Simulation summary

| compound | functional | remark | N(E) within ~0.2 eV of EF [states/eV per atom] | spin polarization near the Fermi level [%] | largest single-site spin moment (m_max) [μB] |
|---|---|---|---|---|---|
| C15 NpRu₂ | r²SCAN | doubtful | 1.127 | 36.17 | 3.541 |